First-principles data

Al5O3N3 in Pmm2, No. 25
functional: r2SCAN meta-GGA
static dielectric constant κ: 7

CuSn(PO4)2 in P21/m, No. 11
functional: r²SCAN and HSE06
static dielectric constant κ: 7